Computed values

K2Pt5Br12 (P-1)
functional: HSE06
computed minimum direct band gap: 2.47 eV